gaseous NbF4(OtBu), name: (tert-butoxo)tetrafluoroniobium by ωB97X-D3(BJ) -> maximum F–Nb–O valence angle 113 °